DFT results

Task: estimate the DFT-PBEsol result for the Fe_Pd defect in Zn6PdCo [P4/mmm] (1 in 4).
Answer: substitution energy E_sub 1.32 eV